Computed values

Within DFT (r2SCAN), Au1 B1 Ir1 in Fddd is found to have a mean interband ε″ (800–2500 nm) of 29. As1 P5 Sc6 in C2/m was studied in DFT (r2SCAN), where its mean interband ε″ (800–2500 nm) equals 7.8. RhPdPt in P3m1 was studied in DFT (r2SCAN), where its mean interband ε″ (800–2500 nm) equals 70. Within DFT (r2SCAN), Al1 Cr1 V1 in P3m1 is found to have a mean interband ε″ (800–2500 nm) of 35. Al6 Pd1 Rh1 Sr2 in R-3m was studied in DFT (r2SCAN), where its mean interband ε″ (800–2500 nm) equals 31. TaSb2 in I4/mcm was studied in DFT (r2SCAN), where its mean interband ε″ (800–2500 nm) equals 26. Be2 Hf2 Tl1 in Cmmm was studied in DFT (r2SCAN), where its mean interband ε″ (800–2500 nm) equals 27. Within DFT (r2SCAN), Al1 Ti2 W1 in P4/mmm is found to have a mean interband ε″ (800–2500 nm) of 25. Within DFT (r2SCAN), Ge10 Li8 Sm7 in Cmmm is found to have a mean interband ε″ (800–2500 nm) of 20. Within DFT (r2SCAN), Ga1 Ir1 Ti2 in Cmmm is found to have a mean interband ε″ (800–2500 nm) of 33. Ti2Ni2Cu3 in C2/m was studied in DFT (r2SCAN), where its mean interband ε″ (800–2500 nm) equals 26. Within DFT (r2SCAN), Ga1 Ge1 Pt2 in P21/m is found to have a mean interband ε″ (800–2500 nm) of 23. Within DFT (r2SCAN), Sc2IrPt3Sn4 in P-4m2 is found to have a mean interband ε″ (800–2500 nm) of 27. Within DFT (r2SCAN), Al1 Cu4 in I4/m is found to have a mean interband ε″ (800–2500 nm) of 19. Er2Ti3Si4 in P41212 was studied in DFT (r2SCAN), where its mean interband ε″ (800–2500 nm) equals 31. Co2 Pd1 in I4/mmm was studied in DFT (r2SCAN), where its mean interband ε″ (800–2500 nm) equals 44. Within DFT (r2SCAN), ScZr4As5 in Immm is found to have a mean interband ε″ (800–2500 nm) of 15. Within DFT (r2SCAN), Ag2 Ca3 Si4 in C2/m is found to have a mean interband ε″ (800–2500 nm) of 12. Ag1 Ga1 Mg1 Pd1 in F-43m was studied in DFT (r2SCAN), where its mean interband ε″ (800–2500 nm) equals 7.7. Ni1 Pd2 Pt2 in R-3m was studied in DFT (r2SCAN), where its mean interband ε″ (800–2500 nm) equals 56. Within DFT (r2SCAN), Pt8 Si1 Zn2 in C2/m is found to have a mean interband ε″ (800–2500 nm) of 52. VRh2Ir in Cmcm was studied in DFT (r2SCAN), where its mean interband ε″ (800–2500 nm) equals 47. Hf2Cu2Ga3 in C2/m was studied in DFT (r2SCAN), where its mean interband ε″ (800–2500 nm) equals 30. Within DFT (r2SCAN), C1 S1 Sc4 in Imma is found to have a mean interband ε″ (800–2500 nm) of 22.